{"compound": "silicon carbide (SiC)", "system": "N diffusing interstitially, 4H, neutral, unpaired electrons: 1", "method": "RPA+ on HSE06's orbitals", "remark": "The program warned of lost_moment; this method missed its lab check", "hopping barrier within the (0 0 1) plane [eV]": 2.44}
{"compound": "Ga2O3", "space_group": "C2/m", "system": "Cl migration by the vacancy mechanism, β-phase, on O's site, paired with a vacancy of O, charge +3", "method": "DFT (r2SCAN)", "remark": "The guest and the vacancy have formal charges of one sign, so they may repel, and be kept together only by the definition", "[0 1 0] migration barrier [eV]": 1.92, "highest TS energy among impurity hops [eV]": 1.36, "upper bound on the migration barrier in the (1 0 0) plane [eV]": 2.27, "upper bound for the barrier height of long-range 3-D migration [eV]": 3.07}
{"compound": "tin dioxide (SnO2)", "space_group": "P42/mnm", "system": "S diffusing interstitially, rutile, +2 charge state", "method": "hybrid DFT (HSE06)", "[0 0 1] migration barrier [eV]": 1.40}
{"compound": "indium phosphide (InP)", "system": "Sn diffusing interstitially, zinc-blende, +2 charge state", "method": "RPA+ on HSE06's orbitals", "activation energy for 3D migration [eV]": 0.88}
{"compound": "BN", "space_group": "F-43m", "system": "O migration by the interstitial mechanism, zinc-blende, charge 0", "method": "hybrid DFT (HSE06)", "migration barrier for 3D diffusion [eV]": 2.49}
{"compound": "zirconia (ZrO2)", "space_group": "P21/c", "system": "K diffusing interstitially, monoclinic, +1 charge state", "method": "DFT (r2SCAN)", "[0 1 0] migration barrier [eV]": 2.07, "upper bound on the migration barrier in the (-1 0 2) plane [eV]": 2.17, "upper bound for the barrier height of long-range 3-D migration [eV]": 2.47}
{"compound": "zinc sulfide (ZnS)", "system": "Be diffusing interstitially, zinc-blende, +2 charge state", "method": "CCSD(T) embedded in RPA+", "remark": "this method missed its lab check", "activation energy for 3D migration [eV]": 1.41}
{"compound": "scandium oxide (Sc2O3)", "system": "Fe diffusing interstitially, bixbyite, +1 charge state, unpaired electrons: 3", "method": "hybrid DFT (HSE06)", "remark": "this method missed its lab check", "activation energy for 3D migration [eV]": 1.36}